| formula | symmetry | case | theory | density of states within about 0.4 eV of the Fermi level [states/eV per atom] | energy relative to the unstrained cell [meV/atom] | uniaxial stress, positive in tension [GPa] |
|---|---|---|---|---|---|---|
| monoclinic TiSn$_{3}$Se$_{8}$ | P2/m, no. 10 | uniaxial strain ∥ [100]: +3.6% | rev-vdW-DF2 | 0.350 | 8.103 | 2.738 |